DFT results

| Crystal | Symmetry | Theory | Remark | Density of states within about 0.2 eV of the Fermi level [states/eV per atom] |
|---|---|---|---|---|
| W2TiSi2C5 | P3m1 | DFT (r2SCAN) | doubtful: the average over energy may be far from the value at the Fermi level itself, and can even change the other way | 0.455 |